Computed values

Compound	Symmetry	Theory	Remark	DOS near EF (about ±0.4 eV) [states/eV per atom]
AuIn2	I4/mcm	SG4	doubtful	0.327
Mo2Ti3C5	C2/m	hybrid DFT (HSE06)	-	0.281